Calculated properties

crystal; case; theory; remark; result
gaseous AlH2(NHtBu); -; PBE0-D3(BJ); -; "electric dipole moment 1.35 D; HOMO level -6.90 eV; calculated HOMO–LUMO gap 6.15 eV; zero point energy 398.9 kJ/mol; standard absolute molar entropy, 298 K 370 J/(mol K); harmonic wavenumber of the most intense infrared absorption 589 1/cm"
α-cristobalite SiO2(101) with 4.9 single silanols per nm²; "band of the bend of OH bonded to Si (mixed with the motion of the slab's own bonds; the 3rd highest in wavenumber of 3 such; one mode per cell) at the reacting site after the step O-H* + HfCp(NMe2)3 → O-Hf(C5H5)(NMe2)2* + HNMe2, 1.6 nm² cell"; PBEsol; "not checked against measurements; the product may have lower forms"; IR intensity per cell with the field normal to the surface 3.1 km/mol